Calculated properties

Task: estimate the DFT (PBEsol) result for a (11-20)-oriented ordered ZnS0.5Se0.5 surface (P3m1) (film 7.8 angstroms in thickness).
Answer: surface energy 0.39 J/m²

Q: What does DFT-LDA give for a (11-20)-oriented CdZn2Te3 surface (P3m1) (film 4.3 angstroms in thickness)?
A: The surface energy is 0.33 J/m².